RbAuS (space group Cmcm, #63), in the KAuS lattice by GW (G₀W₀@r2SCAN) → calculated band gap 3.21 eV
BaWSe4 (space group I41/amd), +2% biaxial strain in the (001) plane, other dimensions held by r²SCAN → E(ε) − E(0) 3.655 meV/atom, mean in-plane stress σ_∥ (positive = tensile) 0.736 GPa
thallium hexafluoroantimonate (TlSbF6) (space group C2/m, #12) by HSE → calculated minimum direct band gap 5.503 eV
LaYO4 (space group Cm) by PET-OMat-S+D3(BJ) (machine-learned potential) → incompressibility 135 GPa
WCu4Al3 (space group P4/mmm, #123) by GGA-PBEsol → softest optical mode frequency at q = 0 (negative if unstable) 78.17 cm^-1, phonon-limited basal-plane resistivity at room temperature 15.11 μΩ cm, c-axis electron-phonon resistivity at room temperature 22.59 μΩ cm, electron-phonon coupling constant λ 0.404, electron mean free path λ (300 K) 12.82 nm
BaSrPd2Zn2 (space group P-3m1) by GGA-PBEsol → heat of formation -0.49 eV/atom
Br2ICl (space group C2/m, #12), biaxially strained by +3% in the (001) plane by HSE06+D3 → calculated band gap 2.26 eV
Rh3Pd (space group I4/mmm, #139) by HSE → average DOS within approximately ±0.2 eV of the Fermi level 1.086 states/eV per atom, average v_F 4.156 10⁵ m/s
CsRbH2Br4 (space group I422, #97) by PET-OMat-S (machine-learned potential) → C44 4.23 GPa, VRH Poisson's ratio 0.286, polycrystalline longitudinal sound velocity 2.214 km s⁻¹, shear sound speed (polycrystalline) 1.213 km s⁻¹, Θ_D (elastic) 123.2 K
Ba2MgCu (space group R3m), on the lattice of Ba2MgPd by r²SCAN → (ρλ)_ab 20.38 10⁻¹⁶ Ω m², ρ_0λ along c 26.67 10⁻¹⁶ Ω m²
AgF2H (space group P6_3/mmc, #194), under +3% shear between [1-100] and [0001] by HLE17 → calculated minimum direct band gap 3.942 eV
Hf2CoSn3 (space group Cmmm, #65) by r²SCAN → average DOS within approximately ±0.2 eV of the Fermi level 0.790 states/eV per atom